Calculated properties

Calculations on Sr$_{2}$Sc$_{2}$O$_{5}$ in C2/m with DFT (r2SCAN) yield an average of the 7 shortest interatomic distances from the Sr site of 2.637 Å.
With hybrid DFT (HSE06), we obtain for SrBiSe$_{3}$ in C2/m an average of the 7 shortest interatomic distances from the Sr site of 3.347 Å.
Calculations on SrSi$_{4}$O$_{9}$ in C2 with DFT (r2SCAN) yield an average of the 7 shortest interatomic distances from the Sr site of 2.586 Å.
With DFT (r2SCAN), we obtain for SrMgAsO4F in C2/c an average of the 7 shortest interatomic distances from the Sr site of 2.572 Å.